With HSE06, we obtain for C_i-C_i in diamond cubic silicon [Fd-3m, cubic] (charge -1, spin 1/2, about Cs symmetry, nucleus: Si with 4 Si at 2.32 to 2.36 Å, 3.43 Å from the atom with the most spin, mean of 2 alike) (remark: the isotropic part lacks core polarization) a ²⁹Si a_iso of -29.6 MHz and an anisotropic ²⁹Si hyperfine constant b (A∥ = a + 2b) of -3.92 MHz.
Calculations on gaseous In(acac)3 (name: tris(acetylacetonato)indium) with B2GP-PLYP-D3(BJ)//ωB97X-D3(BJ) (remark: not checked against measurements) yield an IP_vert of 8.30 eV, an adiabatic IP of 7.61 eV, an adiabatic electron affinity EA_ad of 0.09 eV and a vertical photodetachment energy of the anion of 0.57 eV.
Calculations on the gas-phase dissociative electron attachment e⁻ + Zn(nBu) → Zn + nBu⁻ with PBE0-D3(BJ)//ωB97X-D3(BJ) (remark: not checked against measurements) yield a thermochemical threshold at 0 K of 0.66 eV.
Calculations on the reaction O-H* + CoCp2 → O-Co(C5H5)* + CpH (CoCp2 = bis(cyclopentadienyl)cobalt) at a full inhibitor layer of (dimethylamino)trimethylsilane (bound by SiMe3(NMe2) + H* → SiC3H9* + C2H7N; 2.8 per nm²) on amorphous SiO2 film surface with an areal OH density of 4.1/nm² (lateral cell area: 1.45 nm²) with r2SCAN+rVV10 (remark: not checked against measurements; a spectator ligand has slipped on or left its metal; one patch of a glass that a learned potential made; the slab has a lower form) yield a reaction energy to the adsorbed products, relative to the separated reactants of 2.18 eV.
Calculations on an O atom (bonded to 2 Ga and 1 Zn; 2.97 Å from the defect) at an O vacancy holding two H (charge +2; as one H on metal and a hydroxyl; the missing O was bonded to 2 In, 1 Ga and 1 Zn; nearest metals In at 2.0 Å, Zn at 2.1 Å, Ga at 2.3 Å, In at 2.8 Å and Zn at 3.2 Å) in InGaZnO4 in the amorphous phase with r2SCAN (remark: not checked against measurements; a learned potential made the glass; without the cell's charged background, about 0.2 eV higher per unit of positive charge; with the core hole its sign may differ) yield an O 1s XPS binding energy shift (initial-state approximation) referenced to the mean of all O sites in the defect-free film of 0.63 eV and an initial-state contribution to the O 1s binding energy shift, referenced to the same atom with no defect present of 0.04 eV.
Calculations on an inhibitor layer of 2,2,6,6-tetramethyl-3,5-heptanedione (enol) (bound by Hthd + OH* → C11H19O2* + H2O) on amorphous Al2O3 film surface with an areal OH density of 7.2/nm² (1.11 nm² surface unit cell, packing density 0.9 molecules/nm²) with r2SCAN+rVV10 (remark: one patch of a glass that a learned potential made; the slab has a lower form) yield an average O-Al bond length to the surface of 1.87 angstrom, a mean Bader charge summed over the atoms of a molecule's largest adsorbed fragment of -0.89 e and a dipole moment change per cell with respect to the uninhibited surface (positive end outward = positive) of 0.62 e Å.
With HSE06 ΔSCF on r2SCAN geometries, we obtain for a V_N center in wurtzite gallium nitride (charge +1, atom: N with 4 Ga at 1.92 to 1.98 Å, 3.2 Å from the defect) (remark: such values missed their lab check) a N 1s core-level shift relative to the perfect crystal of 0.47 eV.
Calculations on titanium interstitial in amorphous W4N (relaxed from the largest voids, site-averaged) with PBEsol on r2SCAN geometries (remark: the same calculation in r2SCAN missed its lab check; a learned potential made the glass; other atoms move most in some hops; some hops don't start from their lowest state; some hops end in hardly any well; the glass settled further at some sites; single hops understate the barrier to diffusion) yield an activation energy of the lowest-barrier elementary jump of 1.91 eV and an insertion energy at the transition state of the easiest hop, with respect to bulk Ti of 1.51 eV.
With LAK on r2SCAN geometries, we obtain for an In atom (bonded to 6 O; 3.61 Å from the defect) at interstitial H (charge +1; as a hydroxyl; nearest metals Zn at 2.4 Å, In at 2.5 Å, Zn at 2.5 Å, In at 2.6 Å and In at 2.6 Å) in amorphous oxide with a metal composition of In:Ga:Zn = 4:2:3 (remark: such values missed their lab check, which had only other elements; a learned potential made the glass) a C_Q(¹¹⁵In) of 113 MHz.
With optB86b-vdW, we obtain for 2L α-In2Se3 (tetrahedral sides outward, AbBcA/BaCcB → AbBcA/CbAaC sliding) (under -4% biaxial strain, stacking listed bottom to top, anions in uppercase) (remark: not checked against measurements; a layer's own planes slip at some shifts, so it may keep its form only by symmetry; sensitive to the choice of valence shells) a line energy of a shear domain wall in the Frenkel-Kontorova model of 0.626 eV/nm, a tensile domain-wall energy per unit length in the FK model of 1.197 eV/nm and a tensile DW width (FK model) of 6.91 nm.
Calculations on a Zn atom (neighbours O at 1.98, 1.98, 2.02 and 2.36 Å; nearest metal Zn at 2.81 Å; 1.38 Å from the defect) at an O vacancy (charge +1; the missing O was bonded to 1 Ga and 2 Zn; nearest metals Zn at 1.4 Å, Ga at 1.8 Å, Zn at 3.0 Å, Zn at 3.3 Å and Ga at 3.4 Å) in amorphous Ga-Zn oxide (Ga:Zn = 1:2) with r2SCAN (remark: not checked against measurements; a learned potential made the glass; the isotropic part lacks core polarization; this form is never the stable one in HSE06) yield a ⁶⁷Zn Fermi contact coupling constant of 62.2 MHz, a ⁶⁷Zn HFC tensor principal value of least magnitude of 53.4 MHz, an intermediate-magnitude principal value of the ⁶⁷Zn hyperfine tensor of 61.2 MHz and a principal ⁶⁷Zn HFCC (largest in magnitude) of 72.0 MHz.
With rev-vdW-DF2//r2SCAN+rVV10, we obtain for the etch step (*N)2(*NH)SiF + HF(g) → (*N)(*NH)SiF2 + *NH (HF breaking the Si-N back bond (to *N), with a neighbouring group of the surface as the proton's relay) on β-Si3N4(0001) with a NH2 coverage of 6.0 nm⁻² and a NH coverage of 6.0 nm⁻² (lateral cell area of 1.50 nm²) (remark: r2SCAN+rVV10 missed its lab check on barriers) an activation barrier relative to the adsorbed state of 2.14 eV, an apparent activation barrier relative to the separated reactants of 1.40 eV and a backward reaction barrier of 1.17 eV.